First-principles data

At the r2SCAN+rVV10//rev-vdW-DF2 level, NH2NH adsorbed on Mo(110) precovered with 6.2 Br per nm² (1.12 nm² cell) (remark: the same calculation in rev-vdW-DF2 missed its lab check on clean surfaces) shows an E_f (vs. NH3(g), H2(g)) of 0.09 eV and a ΔΔE_ads vs. clean surface (positive = weaker binding) of 0.44 eV.
At the optB88-vdW//rev-vdW-DF2 level, Mo* on Si-terminated tetragonal MoSi2(112) with additional Si preadsorbed at a coverage of 7.3 nm⁻² (in-plane cell area 1.24 nm²) (remark: the same calculation in rev-vdW-DF2 missed its lab check on clean surfaces; the search may have missed a lower arrangement of the layer) shows a formation energy with respect to Mo(s) of 0.14 eV and a ΔΔE_ads vs. clean surface (positive = weaker binding) of -0.57 eV.
According to HSE06, interstitial O near the interface of SiO2 on Si(001) under 1.5% biaxial compression (0.1 Å into the Si from interface 1, bonded to 2 Si at charge 0, bonded to 2 Si at charge -2, Fermi level at the VBM of Si, against O2 molecules) (remark: one site in one model; not checked against measurements) has a formation energy, charge state 0 of -3.88 eV and a formation energy, charge state -2 of 0.68 eV.
According to rev-vdW-DF2, CH3CH2CH2CH2(ads) on Rh(211) (remark: this method missed its lab check) has an E_f (vs. CH4(g), H2(g)) of 1.64 eV.
According to HISS, interstitial Cl in non-crystalline InGaZnO4 (at a site where it rests at charge -1 as a chloride ion, with Cl bonded to Zn at 2.35 Å, Ga at 2.58 Å, In at 2.93 Å, In at 2.98 Å, Fermi level at the conduction band minimum, against ½Cl2) (remark: a learned potential made the glass; not checked against measurements; one site in one model) has a formation energy of the defect in the -1 charge state of -0.94 eV.
According to rev-vdW-DF2, Ru(CH3)(CO)2(ads) on Ru(0001) (remark: this method missed its lab check) has an E_f (vs. Ru(s), CH4(g), H2O(g), H2(g)) of 3.17 eV.
At the HSE06 level, V_N near the interface of coherently strained Al0.25Ga0.75N on GaN(0001) (1.6 Å into the GaN from interface 1, the Ga face, (0001), of GaN against Al0.25Ga0.75N, at a site bonded to 4 Ga, Fermi level at the VBM of GaN, against N2 molecules) (remark: one site in one model; not checked against measurements) shows a formation energy, charge state +3 of 0.17 eV, a formation energy, charge state +2 of 0.67 eV, a formation energy, charge state +1 of 1.08 eV, a formation energy, charge state 0 of 4.16 eV and a formation energy, charge state -1 of 7.30 eV.
At the rev-vdW-DF2 level, Al(CH3CH(CH2)CH3)3F(ads) on Al3Ti(110) (Al termination) (remark: this method missed its lab check) shows an E_f (vs. Al(s), CH4(g), HF(g), H2(g)) of 4.67 eV.